{"formula": "trigonal In₃GaSe₄", "sg": "P3m1, no. 156", "case": "Ge at the In position (site 2 of 3), x_Ge = 16.7%", "xc": "PBE+D3(BJ)", "unit cell dimension a [Å]": 3.970, "unit cell dimension c [Å]": 16.32, "doped-site bond distance d_avg, averaged over the 4 nearest neighbours [Å]": 2.524, "relative change in mean atomic volume [%]": -0.652}
{"formula": "AlB2-type MgB₂", "case": "(112̄0) slab, film 10.6 angstroms in thickness", "xc": "PW91", "work function φ [eV]": 4.47}
{"formula": "W2S3Se", "sg": "P2/m", "xc": "rev-vdW-DF2", "unit cell dimension a [Å]": 5.541, "cell parameter along the b axis [Å]": 3.203, "unit cell dimension c [Å]": 12.61, "crystal density [g/cm³]": 8.058, "mean nearest-neighbour distance [Å]": 2.435, "β (conventional cell) [deg]": 90.49}
{"formula": "Ti", "sg": "P6/mmm", "case": "(0001) surface, 6.5 Å film", "xc": "PBEsol", "mean nearest-neighbour distance [Å]": 2.632, "slab thickness between the outermost nuclei [Å]": 5.334, "minimum atomic pair distance r_min [Å]": 2.606}
{"formula": "TaNbMo2O11", "sg": "R3m", "case": "sheet, 2 layers", "xc": "HSE06@PBE", "remark": "doubtful", "conduction band minimum below the vacuum level [eV]": 5.81}
{"formula": "rhombohedral La₆YLuO₁₂", "sg": "R3̄, no. 148", "xc": "PBE", "crystal density [g/cm³]": 6.123, "mean nearest-neighbour distance [Å]": 2.303, "unit cell dimension a [Å]": 10.11, "unit cell dimension c [Å]": 11.85, "average distance from Y to its 6 nearest neighbors [Å]": 2.275, "average distance from Lu to its 6 nearest neighbors [Å]": 2.264}
{"formula": "trigonal Ta₆CN₂", "sg": "P3̄1m, no. 162", "case": "F at the N position, site fraction 1/6", "xc": "PBE", "unit cell dimension a [Å]": 5.378, "unit cell dimension c [Å]": 4.962, "doped-site bond distance d_avg, averaged over the 6 nearest neighbours [Å]": 2.306, "relative change in mean atomic volume [%]": 1.522}
{"formula": "Ga2BAl3N6", "sg": "P31m", "xc": "PBEsol", "heat of formation [eV atom⁻¹]": -1.09}
{"formula": "orthorhombic RuFeCTe", "sg": "Pmn2₁, no. 31", "case": "freestanding sheet, N = 2 layers", "xc": "PBE+D3(BJ)", "work function φ [eV]": 4.15}
{"formula": "trigonal HgZnSSe", "sg": "P3m1, no. 156", "case": "(112̄0) slab, film 4.0 angstroms in thickness", "xc": "PBE", "ionization potential [eV]": 5.84}
{"formula": "trigonal SnSi₄C₅", "sg": "P3m1, no. 156", "case": "neutral vacancy on the C sublattice (site 4 of 5), supercell of 30 atoms", "xc": "HSEsol", "remark": "doubtful: the moment doesn't fit the electron count, so bands are partly filled on this k-mesh", "net spin magnetisation per cell [Bohr magnetons]": 0.667, "largest single-site spin moment (m_max) [Bohr magnetons]": 0.062}
{"formula": "ZnSnSb2", "sg": "I-42d", "xc": "MACE-MPA-0 (machine-learned potential)", "heat of formation [eV atom⁻¹]": -0.06}
{"formula": "ZnAl2S4", "sg": "Fd-3m", "case": "neutral Zn vacancy, 28-atom cell, from the pure elements", "xc": "SevenNet-0+D3(BJ) (machine-learned potential)", "formation energy [eV]": 2.76}
{"formula": "monoclinic Zr₂N₂O", "sg": "P2₁/m, no. 11", "case": "neutral vacancy on the Zr sublattice (4-fold site), supercell of 40 atoms", "xc": "PBE", "average outward displacement of the defect's nearest neighbors [Å]": 0.100, "greatest distance moved by any host atom [Å]": 0.331}
{"formula": "Sn2S3Se", "sg": "Cm", "case": "sheet, 4 layers", "xc": "PET-MAD-S 1.6+D3(BJ) (machine-learned potential)", "energy of cleavage [J m⁻²]": 0.31}
{"formula": "SnPt3S2Se6", "sg": "P3m1", "case": "Cl substituting for Se (site 6 of 6), 4.17% Cl", "xc": "r2SCAN+D3(BJ)", "N(E) within ~0.4 eV of E_F [states/eV per atom]": 0.139}
{"formula": "monoclinic Ga₈Se₇S", "sg": "Cm, no. 8", "case": "freestanding sheet, N = 2 layers", "xc": "PBE+D3(BJ)", "calculated smallest direct gap [eV]": 1.574}
{"formula": "cubic ZnWO₄", "sg": "F4̄3m, no. 216", "case": "vanadium at the W position, x_V = 12.5%", "xc": "PBEsol", "net spin magnetisation per cell [Bohr magnetons]": 1, "largest single-site spin moment (m_max) [Bohr magnetons]": 0.199}
{"formula": "SnO2", "sg": "P3221", "xc": "r²SCAN", "heat of formation [eV atom⁻¹]": -1.47, "observed": "SnO2 (tetragonal, P42/mnm): formation enthalpy = -580.7 kJ/mol (298 K)"}
{"formula": "rhombohedral InGaO₃", "sg": "R3c, no. 161", "xc": "PBEsol", "low-frequency dielectric constant": 14.9}
{"formula": "orthorhombic perovskite NaTaO₃", "sg": "Pnma, no. 62", "case": "(001) slab, film 10.9 angstroms in thickness", "xc": "HSE06", "ionization potential [eV]": 7.43}
{"formula": "cubic CsO₄Cl", "sg": "F4̄3m, no. 216", "case": "(110) slab, film 8.6 angstroms in thickness", "xc": "PET-OMat-S (machine-learned potential)", "remark": "doubtful: the cell's symmetry or starting geometry may have kept it from a lower structure", "surface energy σ [J m⁻²]": 0.14}
{"formula": "HfZrSnSe₅S", "case": "freestanding sheet", "xc": "PBEsol", "conduction band minimum below the vacuum level [eV]": 5.34}
{"formula": "alpha-Si₃N₄", "xc": "LDA", "remark": "doubtful", "hole effective mass m_h* harmonically averaged over directions [m0]": 1.381}